Simulation summary

Calculations on Zr₄Nb₂C₃N₃ [#164] (under uniaxial strain of +3.6% in the [11-20] direction) with DFT (PBEsol) yield a density of states within about 0.4 eV of the Fermi level of 0.302 states/eV per atom, an energy relative to the unstrained cell of 18.63 meV/atom and a uniaxial stress, positive in tension of 13.71 GPa.
Calculations on KLiMn₃S₆ [#5] (pressure: 12 GPa) with AM05 yield a density of states within about 0.4 eV of the Fermi level of 0.522 states/eV per atom, a spin polarisation near the Fermi level of 5.15 % and a largest spin moment on one atom of 1.389 μB.
With DFT (PBE), we obtain for NbRu₂IrO₈ [#35] a density of states within about 0.4 eV of the Fermi level of 0.478 states/eV per atom.
Calculations on TaNb₂Ru₉ [#65] with DFT (PBEsol) yield a density of states within about 0.4 eV of the Fermi level of 1.114 states/eV per atom.
Calculations on AgSbOSe [#156] with DFT (PBE) yield a density of states within about 0.4 eV of the Fermi level of 0.343 states/eV per atom.
With DFT (PBEsol), we obtain for NbTi₃O₈ [#12] (-3% biaxial strain in (001), no Poisson relaxation) (remark: doubtful) a density of states within about 0.4 eV of the Fermi level of 0.324 states/eV per atom.
Calculations on W₂Mo₂Se₃Te₅ [#6] (+1.5% biaxial strain in (001), no Poisson relaxation) with optB88-vdW yield a density of states within about 0.4 eV of the Fermi level of 0.320 states/eV per atom.
Calculations on ZrCo₆Ge₃Si₃ [#187] ((0001) biaxial strain, ε = +2.4%) with DFT-LDA (remark: doubtful: the average over energy may be far from the value at the Fermi level itself, and can even change the other way) yield a density of states within about 0.4 eV of the Fermi level of 0.713 states/eV per atom.
Calculations on Zr₂Si₄C₅Ge [#156] with rev-vdW-DF2 yield a density of states within about 0.4 eV of the Fermi level of 0.132 states/eV per atom.
Calculations on ordered Ta₀.₅Nb₀.₅N [#6] (under uniaxial strain of -2% in the [100] direction) with rev-vdW-DF2 yield a density of states within about 0.4 eV of the Fermi level of 0.141 states/eV per atom.
With WC, we obtain for ScNi₆AsP₃ [#187] (under uniaxial strain of +2.4% in the [0001] direction) a density of states within about 0.4 eV of the Fermi level of 0.538 states/eV per atom, an energy relative to the unstrained cell of 4.141 meV/atom and a uniaxial stress, positive in tension of 4.618 GPa.
With PW91, we obtain for Fe₁₃Mn₃ [#123] a density of states within about 0.4 eV of the Fermi level of 1.091 states/eV per atom, a spin polarisation near the Fermi level of 42.66 % and a largest spin moment on one atom of 2.339 μB.
With LDA (VWN), we obtain for KFeF3 [P4/mmm] a density of states within about 0.4 eV of the Fermi level of 0.661 states/eV per atom and a largest spin moment on one atom of 3.493 μB. Experimentally, KFeF3 (perovskite, Pm-3m) has an ordered moment of 4.4 μB (for Fe, neutron diffraction).
Calculations on TaWO₄ [#113] with MS2 yield a density of states within about 0.4 eV of the Fermi level of 0.367 states/eV per atom.
Calculations on SnGeGaSb₃Te₈ [#6] (under uniaxial strain of +2.4% in the [010] direction) with DFT-LDA yield a density of states within about 0.4 eV of the Fermi level of 0.426 states/eV per atom and a uniaxial stress, positive in tension of 1.026 GPa.
With DFT (PBEsol), we obtain for Hf2Zr2SnSe10 [R-3m] a density of states within about 0.4 eV of the Fermi level of 0.334 states/eV per atom.
Calculations on Sn₂S₂SeTe [#156] (at the lattice parameters of Mo₂S₂SeTe) with rVV10 (remark: doubtful) yield a density of states within about 0.4 eV of the Fermi level of 0.492 states/eV per atom.
With TPSS, we obtain for Al3B3N4P2 [P3m1] a density of states within about 0.4 eV of the Fermi level of 0.141 states/eV per atom.
Calculations on CoNiSi₄ [#12] with DFT (PBEsol) yield a density of states within about 0.4 eV of the Fermi level of 0.195 states/eV per atom.
Calculations on Ir₃Al [#164] with DFT-LDA yield a density of states within about 0.4 eV of the Fermi level of 0.747 states/eV per atom.
Calculations on Mn₅Si₃ [#193] ((0001) biaxial strain, ε = -1.5%) with DFT (PBEsol) yield a density of states within about 0.4 eV of the Fermi level of 1.165 states/eV per atom, an energy relative to the unstrained cell of 8.851 meV/atom and a mean in-plane stress, positive in tension of -8.254 GPa.
Calculations on AlB5As6 [Amm2] with r²SCAN+D3(BJ) (remark: doubtful) yield a density of states within about 0.4 eV of the Fermi level of 0.052 states/eV per atom.
With PBE+D3(BJ), we obtain for VMo3S8 [Imm2] (remark: doubtful) a density of states within about 0.4 eV of the Fermi level of 0.244 states/eV per atom.
With DFT (PBE), we obtain for ZrTaNbN₃ [#5] a density of states within about 0.4 eV of the Fermi level of 0.386 states/eV per atom.
With DFT (PBEsol), we obtain for In₃As₂Sb [#10] a density of states within about 0.4 eV of the Fermi level of 0.507 states/eV per atom.
Calculations on HfW₂TiSi₈ [#38] (at the lattice parameters of HfZr₂TiSi₈) with PW91 yield a density of states within about 0.4 eV of the Fermi level of 0.528 states/eV per atom.
Calculations on Pt₃Pd₅Si₈ [#6] with r²SCAN+rVV10 yield a density of states within about 0.4 eV of the Fermi level of 0.242 states/eV per atom.
Calculations on Mg₁₀TlPb [#5] with PBE+D3(BJ) yield a density of states within about 0.4 eV of the Fermi level of 0.375 states/eV per atom.
With DFT (PBEsol), we obtain for NaYIr₅Cu₅ [#35] a density of states within about 0.4 eV of the Fermi level of 0.686 states/eV per atom.
With r²SCAN+D3(BJ)-ATM, we obtain for PTaO4 [Cmcm] (on the lattice of PVO4) a density of states within about 0.4 eV of the Fermi level of 0.447 states/eV per atom.
Calculations on Fe₃SbO₇ [#160] with DFT (PBE) (remark: doubtful) yield a density of states within about 0.4 eV of the Fermi level of 0.373 states/eV per atom.
With DFT (r2SCAN), we obtain for NbSi₅C₆ [#156] a density of states within about 0.4 eV of the Fermi level of 0.182 states/eV per atom.